Task: estimate the ωB97M-V/SMD//B3LYP-D4 result for the second transition state in the aqueous cleavage of the Ge-Ge bond of Ge(GeH3)3-GeH3 (a cluster model of germanium) by water (helped by NH3) (3 further explicit waters, etchant at 1 mol/L, direct path with no adduct; at this point: H transfer).
Answer: intrinsic atomic orbital charge on the central Ge 0.44 e and intrinsic atomic orbital charge on the leaving Ge -0.05 e

Task: estimate the ωB97M-V/SMD//B3LYP-D4 result for the intermediate in the aqueous cleavage of the Ge-Si bond of GeH(SiH3)2-SiH3 (a cluster model of SiGe) by OH⁻ with N(CH3)4⁺ (3 further explicit waters, etchant at 1 mol/L, its parts already together, direct path with no adduct; at this point: with the bond broken and a new group on the center).
Answer: intrinsic atomic orbital charge on the central Ge 0.45 e, intrinsic atomic orbital charge on the leaving Si -0.27 e and Ge-O Wiberg bond order (new bond) 0.72

Q: What does ωB97M-V/SMD//B3LYP-D4 give for the third transition state in the aqueous cleavage of the Ge-Ge bond of Ge(GeH3)(OH)2-GeH3 (a cluster model of germanium) by HF2⁻ (6 further explicit waters, etchant at 1 mol/L, associative path; at this point: H transfer)?
A: The intrinsic atomic orbital charge on the central Ge is 1.37 e and the intrinsic atomic orbital charge on the leaving Ge is -0.18 e.

Q: What does ωB97M-V/SMD//B3LYP-D4 give for the second intermediate in the aqueous cleavage of the Ge-Ge bond of Ge(GeH3)(OH)2-GeH3 (a cluster model of germanium) by OH⁻ (6 further explicit waters, etchant at 1 mol/L, associative path; at this point: with the bond broken and a new group on the center)?
A: The intrinsic atomic orbital charge on the central Ge is 1.33 e and the intrinsic atomic orbital charge on the leaving Ge is -0.40 e.

Q: What does ωB97M-V/SMD//B3LYP-D4 give for the third transition state in the aqueous cleavage of the Ge-Ge bond of Ge(OH)3-GeH3 (a cluster model of germanium) by acid hydrolysis with H3O⁺ (3 further explicit waters, etchant at 1 mol/L, associative path; at this point: 2 H transfers)?
A: The intrinsic atomic orbital charge on the central Ge is 1.82 e and the intrinsic atomic orbital charge on the leaving Ge is -0.22 e.

Q: What does ωB97M-V/SMD//B3LYP-D4 give for the fourth transition state in the aqueous cleavage of the Ge-Ge bond of Ge(OH)2F-GeH3 (a cluster model of germanium) by OH⁻ (3 further explicit waters, etchant at 1 mol/L, associative path; at this point: H transfer)?
A: The intrinsic atomic orbital charge on the central Ge is 1.76 e and the intrinsic atomic orbital charge on the leaving Ge is -0.15 e.

Task: estimate the ωB97M-V/SMD//B3LYP-D4 result for the second intermediate in the aqueous oxidation of the Ge-Si bond of Ge(SiH3)2(OH)-SiH3 (a cluster model of SiGe) by H2O2 with HCl (3 further explicit waters, etchant at 1 mol/L, its parts already together, multistep oxidation; at this point: with the bond broken and nothing in its place).
Answer: intrinsic atomic orbital charge on the central Ge -0.08 e and intrinsic atomic orbital charge on the leaving Si 1.01 e

Task: estimate the ωB97M-V/SMD//B3LYP-D4 result for the third transition state in the aqueous cleavage of the Ge-Ge bond of Ge(OH)-Ge at a corner of a ten-atom cage cut from germanium and capped with H, as on a (111) face (a cluster model of germanium) by water (3 further explicit waters, in pure water, associative path; at this point: H transfer).
Answer: intrinsic atomic orbital charge on the central Ge 0.89 e and intrinsic atomic orbital charge on the leaving Ge -0.34 e